near-interfacial H_i defect in an a-SiO2/a-InGaZnO4 stack, site in a-SiO2 at 5.7 Å from interface no. 1, bound to 1 O in the +1 state and to 1 Si in the -1 state by r2SCAN meta-GGA (remark: one site in one model; one charge is only metastable; includes a wider rearrangement of the stack; its depth differs with its charge; the same calculation in HSE06 missed its lab check) → transition level above valence band of amorphous InGaZnO4 (+1/-1) 2.54 eV